Calculated properties

| Compound | Space group | System | Theory | Remark | Result |
|---|---|---|---|---|---|
| a-In-Ga-O (cation ratio In:Ga = 1:2) | - | O atom (neighbours Ga at 1.88 Å (which has 5 O), In at 2.06 Å (6 O), In at 2.17 Å (6 O); 3.12 Å from the defect) at an O vacancy (charge 0; the missing O was bonded to 3 Ga; nearest metals Ga at 1.5 Å, Ga at 1.5 Å, Ga at 2.4 Å, Ga at 3.0 Å and Ga at 3.0 Å), 1 eV broadening, energy scale calibrated to ZnO's measured peak | LAK with a full core hole on r2SCAN geometries | not checked against measurements; a learned potential made the glass | peak cross-section of the O K-edge absorption (1st of 5 peaks) 0.77 Mb; peak cross-section of the O K-edge absorption (2nd of 5 peaks) 0.86 Mb; peak cross-section of the O K-edge absorption (3rd of 5 peaks) 0.76 Mb; peak cross-section of the O K-edge absorption (4th of 5 peaks) 0.57 Mb; peak cross-section of the O K-edge absorption (5th of 5 peaks) 0.52 Mb |
| reaction Al(CH3)3* → Al(CH3)2* + CH3* on Al-terminated γ-TiAl(110) precovered with 8.8 CH3 per nm² | - | 1.37 nm² cell | harmonic transition-state theory on RPBE//rev-vdW-DF2 | the surface itself rearranges; an adsorbed state may be short-lived; it may split as it lands; the layer has a lower arrangement that the search missed; the saddle has no imaginary mode on a rigid slab; the layer rearranges into a higher form than its reference, and a lower one may exist; the search may have missed a lower arrangement of the layer; may include a further rebuilding of the surface; the layer is metastable; may be too fast, as any rise to the separated fragments isn't counted; the reactant is unbound in this method, so this means little | log10 of the forward rate constant in s⁻¹ (200 °C) -32.7; log10 of the forward rate constant in s⁻¹ (300 °C) -25.4; log10 of the forward rate constant in s⁻¹ (400 °C) -20.4 |
| product complex of the gas-phase ligand exchange SiH(N(CH3)2)3 + Al(CH3)3 → SiH(CH3)(N(CH3)2)2 + Al(N(CH3)2)(CH3)2 | - | singlet | ωB97X-D3(BJ) | - | Si-N distance (bond that the reaction breaks) 3.16 Å; Si-N Mayer bond order (bond that the reaction breaks) 0.05; Al-C distance (bond that the reaction breaks) 3.59 Å; Al-C Mayer bond order (bond that the reaction breaks) 0.02; Si-C distance (bond that the reaction forms) 1.85 Å; Si-C Mayer bond order (bond that the reaction forms) 1.20 |
| CH3OH adsorbed on Mo(321) precovered with 2.7 CH2CHCH2 per nm² | - | 1.11 nm² cell | rev-vdW-DF2 | - | shortest bond from adsorbate O to surface Mo 2.35 Å; longest C-H bond length within the adsorbate 1.10 Å; C-O bond length within the adsorbate 1.45 Å; O-H bond length within the adsorbate 1.01 Å |
| interfacial O-vacancy–NH complex at the orthorhombic HfO2(100)/amorphous SiO2 interface | - | 0.7 Å into the orthorhombic HfO2 from interface 1 | hybrid DFT (HSE06) | one site in one model; the passivant doesn't stay bonded at the defect; its depth differs with its charge | net spin moment (charge state +3) 1 μB; largest Hirshfeld spin of one atom, on N (charge state +3) 0.62 μB |
| bare monoclinic ZrO2(-111) | - | surface Zr atom (bonded to 6 O, and to O of the adsorbate; 1.3 Å below the adsorbate-free surface's top heavy atom) beside intact adsorbed H2O2, coverage 0.75 per nm² | r2SCAN+rVV10 | at best metastable, as a reacted form is lower | shortest bond length Zr-O 2.09 Å; longest bond length Zr-O 2.20 Å; bond length Zr-O (to the adsorbate) 2.28 Å |
| bare monoclinic HfO2(-111) | - | etch step *HfBr + HBr(g) → *HfBr-Br + H (on 1 O), where Br is shared with Hf (HBr splitting its H-Br bond; once the site has reacted with 1 HBr), 1.31 nm² cell | ωB97M-V//r2SCAN+rVV10 | not checked against measurements; the product isn't quite the equation's; the saddle may be that of another motion | reverse barrier (from an intermediate) 0.68 eV |
| GaAl7N8 | Cm | C on the Al site, an ordered alloy, on the 4b site with 4 N neighbours at a mean 1.89 Å | DFT (r2SCAN) | - | local moment on the C atom (charge -2, in its PAW sphere) 0.43 μB |
| amorphous In-Ga-Zn oxide (In:Ga:Zn = 1:2:1) | - | O atom (of a hydroxyl; neighbours Zn at 2.06 Å (which has 4 O), In at 2.20 Å (6 O), In at 2.32 Å (6 O); H at 0.983 Å; 0.98 Å from the defect) at interstitial H (charge +1; as a hydroxyl; nearest metals Zn at 2.4 Å, Ga at 2.4 Å, In at 2.6 Å, In at 2.6 Å and In at 2.7 Å), 1 eV broadening, energy scale calibrated to ZnO's measured peak | LAK with a full core hole on r2SCAN geometries | not checked against measurements; a learned potential made the glass | peak cross-section of the O K-edge absorption (1st of 2 peaks) 1.37 Mb; peak cross-section of the O K-edge absorption (2nd of 2 peaks) 1.13 Mb |
| a shorted capacitor of polar (Pca21) ZrO2 (001) between Mo(110) electrodes | - | 8 cation planes thick, bcc Mo strained to fit the film, abrupt single-domain model, polarization counted from cubic fluorite, with 1/2 O removed for each outermost cation at its top interface, polarized away from the top interface | LDA on r2SCAN+rVV10 geometries | not checked against measurements | shift of the top interface's electron barrier from the stoichiometric interface's -0.07 eV |
| alpha-germanium | - | Rh at a substitutional site, in its lowest form at each charge | hybrid DFT (HSE06) | the spin is unsure | relaxation volume (charge -1, Fermi level at the valence band top) -5.3 Å³; relaxation volume (charge -1, Fermi level at the conduction band bottom) -13.4 Å³; slope of the formation energy with tensile biaxial strain in the (001) plane (charge -1, Fermi level at the valence band top, minimum over orientations) -44 meV/%; slope of the formation energy with tensile biaxial strain in the (001) plane (charge -1, Fermi level at the valence band top, maximum over orientations) 68 meV/%; slope of the formation energy with tensile strain under uniaxial stress along [110] (charge -1, Fermi level at the valence band top, minimum over orientations) -107 meV/%; slope of the formation energy with tensile strain under uniaxial stress along [110] (charge -1, Fermi level at the valence band top, maximum over orientations) 64 meV/% |
| polar orthorhombic (Pca21) Hf0.5Zr0.5O2 with La on 6.25% of the cation sites and Ta on 6.25% of the cation sites | - | (001) film at +2% biaxial strain, one quasi-random Hf14Zr14La2Ta2O64 cell, uniform polarization reversal with oxygen crossing the cation planes, through Pbcm | DFT-PBEsol | the same calculation in r2SCAN+rVV10 missed its lab check; real films switch at far lower fields | intrinsic coercive field from the path's steepest slope (forward) 15.6 MV/cm; intrinsic coercive field from the path's steepest slope (backward) 15.5 MV/cm |